First-principles data

compound, space group, system, functional, remark, result
hexagonal perovskite Ba3MgRu2O9, -, (10-10) surface, RPBE, -, hydrogen adsorption energy calculated with the RPBE functional -0.63 eV; *CH3 adsorption energy ΔE from RPBE 0.72 eV; H adsorption energy minus CH3 adsorption energy (RPBE) -1.35 eV
scandium cobalt carbide Sc3CoC4, "Immm, #71", (001) surface, RPBE, -, hydrogen adsorption energy calculated with the RPBE functional -0.37 eV; nitrogen adsorption energy calculated with the RPBE functional -0.77 eV; DFT-RPBE ΔΔE_ads(H − N) 0.40 eV
Ag-Al compound Ag5Al, "P-62m, #189", -, RPBE, -, hydrogen adsorption energy calculated with the RPBE functional 0.14 eV
Cd4Al6O12Te, I-43m, (100) surface, RPBE, -, hydrogen adsorption energy calculated with the RPBE functional -1.36 eV
Pr-Ni-Bi compound PrNi2Bi2, "P4/nmm, #129", "(100) surface, slab: large", RPBE, -, hydrogen adsorption energy calculated with the RPBE functional -0.609 eV
Hf2Mn3Ir, R-3m, (0001) surface, RPBE, -, hydrogen adsorption energy calculated with the RPBE functional -0.76 eV; sulfur adsorption energy calculated with the RPBE functional -2.795 eV; DFT-RPBE ΔΔE_ads(H − S) 2.04 eV
zirconium iron germanide Zr4Fe4Ge7, "I4/mmm, #139", (100) surface, RPBE, -, hydrogen adsorption energy calculated with the RPBE functional -0.89 eV; *OH adsorption energy ΔE from RPBE -1.95 eV; H adsorption energy minus OH adsorption energy (RPBE) 1.06 eV
La-Cu-Sn compound LaCu5Sn, "P6_3/mmc, #194", slab: large, RPBE, -, hydrogen adsorption energy calculated with the RPBE functional -0.50 eV
Hf2ZrAl, P63/mmc, "(0001) surface, slab: large", RPBE, -, hydrogen adsorption energy calculated with the RPBE functional -1.054 eV
Ag2HgSnTe2Se2, "C2, #5", (100) surface, RPBE, relaxed again to a volume 11% larger than its try's, hydrogen adsorption energy calculated with the RPBE functional 0.62 eV
zinc beryllium telluride Zn3BeTe4, "I-42m, #121", (102) surface, RPBE, relaxed again to a volume 8% larger than its try's, hydrogen adsorption energy calculated with the RPBE functional 1.49 eV
nickel iridium silicide Ni3IrSi8, "Pm-3m, #221", (111) surface, RPBE, -, hydrogen adsorption energy calculated with the RPBE functional 0.01 eV